Simulation summary

crystal, symmetry, system, functional, remark, surface energy [J/m2]
MgCa4(001) surface, "P-421c, #114", film 15.4 angstroms in thickness, LDA, doubtful: it includes the strain energy of another functional's geometry, 0.63
AuScY2(100) surface, "Imm2, #44", film 5.4 angstroms in thickness, r2SCAN, -, 1.29
Nb5Se4(101) surface, "I4/m, #87", film 12.9 angstroms in thickness, r2SCAN, -, 1.28
AlSc2Y(110) surface, "P4mm, #99", film 9.4 angstroms in thickness, HSE06, doubtful: it includes the strain energy of another functional's geometry, 1.06
PdPt2Ge4(11-20) surface, "R-3m, #166", film 7.9 angstroms in thickness, PBEsol, -, 1.07
TaSe4(110) surface, "P4/mcc, #124", film 16.7 angstroms in thickness, PBEsol, -, 0.19
Zn3Mg2S4Se(100) surface, "I-4m2, #119", film 3.9 angstroms in thickness, HSE06, -, 0.40
Al5NiPt2Ru2(110) surface, "P4/mmm, #123", film 4.3 angstroms in thickness, r2SCAN, -, 1.90